DFT results

According to VASP (HSE06, coarse mesh), GaSb at +1.8% strain has a radiative recombination coefficient B of 2.04 10⁻¹⁰ cm³/s, a log₁₀ of the direct h-h-e Auger–Meitner coefficient Cp of -27.69 cm⁶/s and a height of the lowest X or L valley of 0.285 eV.